Simulation summary

Within HSE06, Ca2Fe7O11 (space group C2/m, no. 12) is found to have a theoretical min. direct gap of 1.51 eV, a crystal density of 5.08 g/cc and a signed distance to the hull of all other phases (positive above) of 22 meV per atom.